Formula, Case, Functional, Remark, "Solution energy at the lowest site (from the free gas, negative if bound, median over 5 cells) [eV]"
amorphous SiOCN with 11 at.% H (Si40O40N18C10H14 model), one Xe atom, rev-vdW-DF2 on r2SCAN+rVV10 geometries, not checked against measurements; the glass is a bond-switching model, -0.38
low-density a-SiO2, one CO2 molecule, r2SCAN on r2SCAN+rVV10 geometries, not checked against measurements; the glass is a bond-switching model, -0.20